Simulation summary

Within Boltzmann equation in r2SCAN, with Sr's mass set to 30, SrNb8O14 [Pbam] (temperature: 300, mass of: Sr, mass: 30.0) is found to have a mean lattice thermal conductivity at 300 K by the Boltzmann equation in r2SCAN, with one element's mass changed of 4.70 W/(m K), a lattice thermal conductivity in its best direction at 300 K by the Boltzmann equation in r2SCAN, with one element's mass changed of 6.26 W/(m K), a lattice thermal conductivity in its worst direction at 300 K by the Boltzmann equation in r2SCAN, with one element's mass changed of 3.50 W/(m K), a ratio of the best direction's lattice thermal conductivity to the worst's at 300 K by the Boltzmann equation in r2SCAN, with one element's mass changed of 1.79, a mean lattice thermal conductivity with one isotope of each element at 300 K by the Boltzmann equation in r2SCAN, with one element's mass changed of 4.73 W/(m K) and a mean width of the phonons, as a share of their frequency, at 300 K by the Boltzmann equation in r2SCAN, with one element's mass changed of 1.67 %.

Within Boltzmann equation in r2SCAN, with Sn's mass set to 47.9, Ca₂TiSnSi₂O₁₀ [P-1] (temperature: 300, mass of: Sn, mass: 47.9) is found to have a mean lattice thermal conductivity at 300 K by the Boltzmann equation in r2SCAN, with one element's mass changed of 3.24 W/(m K), a lattice thermal conductivity in its best direction at 300 K by the Boltzmann equation in r2SCAN, with one element's mass changed of 3.77 W/(m K), a lattice thermal conductivity in its worst direction at 300 K by the Boltzmann equation in r2SCAN, with one element's mass changed of 2.40 W/(m K), a ratio of the best direction's lattice thermal conductivity to the worst's at 300 K by the Boltzmann equation in r2SCAN, with one element's mass changed of 1.57, a mean lattice thermal conductivity with one isotope of each element at 300 K by the Boltzmann equation in r2SCAN, with one element's mass changed of 3.25 W/(m K) and a mean width of the phonons, as a share of their frequency, at 300 K by the Boltzmann equation in r2SCAN, with one element's mass changed of 4.50 %.

Within Boltzmann equation in r2SCAN+rVV10, with P's mass set to 121.8, Ba₃(BO₃)P [P6₃/mmc] (temperature: 300, mass of: P, mass: 121.8) is found to have a mean lattice thermal conductivity at 300 K by the Boltzmann equation in r2SCAN, with one element's mass changed of 1.68 W/(m K), a lattice thermal conductivity in its best direction at 300 K by the Boltzmann equation in r2SCAN, with one element's mass changed of 1.82 W/(m K), a lattice thermal conductivity in its worst direction at 300 K by the Boltzmann equation in r2SCAN, with one element's mass changed of 1.41 W/(m K), a ratio of the best direction's lattice thermal conductivity to the worst's at 300 K by the Boltzmann equation in r2SCAN, with one element's mass changed of 1.28, a mean lattice thermal conductivity with one isotope of each element at 300 K by the Boltzmann equation in r2SCAN, with one element's mass changed of 1.76 W/(m K) and a mean width of the phonons, as a share of their frequency, at 300 K by the Boltzmann equation in r2SCAN, with one element's mass changed of 3.41 %.

Within Boltzmann equation in r2SCAN+rVV10, with Rb's mass set to 39, RbLiZnS₂ [I-4m2] (temperature: 300, grain: 50, mass of: Rb, mass: 39.0) is found to have a mean lattice thermal conductivity at 300 K by the Boltzmann equation in r2SCAN, with one element's mass changed of 4.19 W/(m K), a lattice thermal conductivity in its best direction at 300 K by the Boltzmann equation in r2SCAN, with one element's mass changed of 5.21 W/(m K), a lattice thermal conductivity in its worst direction at 300 K by the Boltzmann equation in r2SCAN, with one element's mass changed of 2.14 W/(m K), a ratio of the best direction's lattice thermal conductivity to the worst's at 300 K by the Boltzmann equation in r2SCAN, with one element's mass changed of 2.43, a mean lattice thermal conductivity with one isotope of each element at 300 K by the Boltzmann equation in r2SCAN, with one element's mass changed of 4.29 W/(m K) and a mean width of the phonons, as a share of their frequency, at 300 K by the Boltzmann equation in r2SCAN, with one element's mass changed of 1.70 %.